Computed values

We ran r2SCAN+rVV10 shifted to the HSE06 gap on triclinic CsCuIBr$_{6}$ (P1) and found that its refractive index at 589 nm at 43° to the c axis is 2.00, its RI at 589 nm (vibration direction 39° from b) is 2.77 and its refractive index at 589 nm at 48° to the c axis is 3.11.

When orthorhombic Rh$_{2}$In$_{3}$ (Immm) is calculated with r²SCAN, the Re(ε) at 633 nm is -1.1 and the imaginary part of the relative permittivity at 633 nm is 10.